Q: What does r2SCAN meta-GGA give for Ca₂AsN₃ (Cmce, #64)?
A: The hole effective mass along the a axis is 0.53 m_0 and the m*_h,∥c is 0.75 m_0.

Q: What does r2SCAN meta-GGA give for FeCo₄Ga₃ (R3̄m, #166)?
A: The mean atomic volume is 11.7 Å3/atom.

Task: estimate the r²SCAN+rVV10 result for C18H13Br2Cl (C2).
Answer: average Bader volume per C atom 10.5 Å3, average Bader volume per H atom 6.7 Å3, average Bader volume per Br atom 36.8 Å3 and average Bader volume per Cl atom 32.0 Å3

Q: What does r2SCAN meta-GGA give for BaIrPd₂In₄ (R3̄m, #166)?
A: The shear modulus μ is 30.2 GPa, the elastic modulus (E) is 79.1 GPa, the Poisson's ratio is 0.31, the density is 8.92 g/cm³, the bulk modulus −V(∂P/∂V) is 64.9 GPa and the universal elastic anisotropy (A_U) is 2.4.

Q: What does r²SCAN+U give for FeCrO₃ (R3̄, #148)?
A: The bulk modulus is 222 GPa.

Q: What does r²SCAN+U+rVV10 give for TlMnInCl₄ (P2₁/m, #11)?
A: The heat of formation is -1.25 eV/atom.

Task: estimate the r²SCAN+rVV10 result for CsTmMgS₃ (Cmcm, #63).
Answer: Cs-site V_zz 7.55 ×10²¹ V/m², asymmetry parameter η of the Cs EFG tensor 0.09, unsigned quadrupole coupling constant (QCC) of Cs 0.626 MHz, frequency of the uppermost Cs NQR line 0.134 MHz, Mg-site V_zz -1.54 ×10²¹ V/m² and asymmetry parameter η of the Mg EFG tensor 0.37

Task: estimate the r²SCAN+rVV10 result for Li₂ZnGeBr₆ (P1, #1).
Answer: heat of formation -1.14 eV/atom

Task: estimate the r2SCAN meta-GGA result for CaPt₂Al (P6₃/mmc, #194).
Answer: 450 nm reflectance 51 %, 550 nm reflectance 46 %, 633 nm reflectance 52 % and 650 nm reflectance 54 %

Task: estimate the r2SCAN meta-GGA result for Co₂PdPt₃ (P4/mmm, #123).
Answer: mean Bader charge on cobalt atoms 0.62 e, mean Bader charge on palladium atoms 0.07 e and mean Bader charge on platinum atoms -0.43 e

Q: What does r2SCAN meta-GGA give for Pd8AsS2 (C2/m)?
A: The shortest Pd–S bond length is 2.31 Å and the shortest Pd–As bond length is 2.52 Å.

Q: What does r2SCAN meta-GGA give for Rb₃Y(AsO₄)₂ (P3̄m1, #164)?
A: The Rb 4p orbital occupancy per atom is 6.0, the occupied Rb 4p band center relative to the valence band maximum is -8.81 eV, the Y 4d orbital occupancy per atom is 1.2, the occupied Y 4d band center relative to the valence band maximum is -3.08 eV, the As 4s orbital occupancy per atom is 0.5 and the occupied As 4s band center relative to the valence band maximum is -7.80 eV.

Task: estimate the r²SCAN+rVV10 result for Fr₂KGdI₆ (Fm3̄m, #225).
Answer: electron density-of-states effective mass 23 m_0, conduction band effective density of states N_c at 300 K 2.8e+21 per cm³, energy offset of the next same-spin conduction band 0.04 eV, energy of the opposite-spin conduction band minimum above the CBM 0.71 eV, m_h* 1.6 m_0 and m_h* (DOS) 5.8 m_0

Q: What does r2SCAN meta-GGA give for Ta₇P₄ (C2/m, #12)?
A: The DOS at the Fermi level (SOC included) is 0.48 per eV per atom and the E_coh (SOC) is 6.84 eV/atom.

Q: What does r²SCAN+rVV10 give for C13H11CdNO7 (P-1)?
A: The mean Bader charge on nitrogen atoms is -1.38 e, the mean Bader charge on hydrogen atoms is 0.30 e, the mean Bader charge on cadmium atoms is 1.45 e, the mean Bader charge on carbon atoms is 0.41 e and the mean Bader charge on oxygen atoms is -1.26 e.

Q: What does r²SCAN+rVV10 give for HgTl2S (R3m)?
A: The Hg 5d orbital occupancy per atom is 10, the occupied Hg 5d band center relative to the Fermi level is -7.19 eV, the Tl 6s orbital occupancy per atom is 1.8, the occupied Tl 6s band center relative to the Fermi level is -5.52 eV, the Tl 6p orbital occupancy per atom is 1.3 and the S 3p orbital occupancy per atom is 4.6.

Q: What does r2SCAN meta-GGA give for weberite lead pyroantimonate (Ima2, #46)?
A: The elastic stiffness constant C11 is 214 GPa, the elastic stiffness constant C12 is 78.1 GPa, the elastic stiffness constant C13 is 101 GPa, the elastic stiffness constant C22 is 200 GPa, the elastic stiffness constant C23 is 63.5 GPa and the elastic stiffness constant C33 is 256 GPa.

Task: estimate the r²SCAN+rVV10 result for Y₅Sn₂Bi₂ (Cmce, #64).
Answer: elastic stiffness constant C44 32.6 GPa, elastic stiffness constant C55 39.2 GPa and elastic stiffness constant C66 16.9 GPa

Task: estimate the r2SCAN meta-GGA result for Ba(O2)2 (C2).
Answer: average Bader volume per Ba atom 23.9 Å3 and average Bader volume per O atom 13.3 Å3

Task: estimate the r2SCAN meta-GGA result for Sc₄BiPSe₂ (P2/m, #10).
Answer: small-sphere absorption in water over the 400–700 nm range 14 μm²/μm³ and small-sphere absorption in water over the 700–1350 nm range 10 μm²/μm³

Q: What does r2SCAN meta-GGA give for Y₆RuS₄ (Cmcm, #63)?
A: The g(E_F) is 0.41 per eV per atom.

Q: What does r2SCAN meta-GGA give for yttrium diselenide (P2₁/c, #14)?
A: The elastic stiffness constant C44 is 64.8 GPa, the elastic stiffness constant C55 is 32.2 GPa, the elastic stiffness constant C66 is 36.0 GPa, the elastic stiffness constant C15 is -0.2 GPa, the elastic stiffness constant C25 is 1.8 GPa and the elastic stiffness constant C35 is 3.4 GPa.

Q: What does r²SCAN+U+rVV10 give for CoF2·2H2O (P-1)?
A: The Co-site V_zz is -10.8 ×10²¹ V/m², the asymmetry parameter η of the Co EFG tensor is 0.84, the unsigned quadrupole coupling constant (QCC) of Co is 110 MHz, the frequency of the uppermost Co NQR line is 21.7 MHz, the O-site V_zz is -15.1 ×10²¹ V/m² and the asymmetry parameter η of the O EFG tensor is 0.59.

Q: What does r2SCAN meta-GGA give for Zr₄Ti₃ (P6₃/m, #176)?
A: The small-sphere absorption in water over the 400–700 nm range is 12 μm²/μm³ and the small-sphere absorption in water over the 700–1350 nm range is 3.7 μm²/μm³.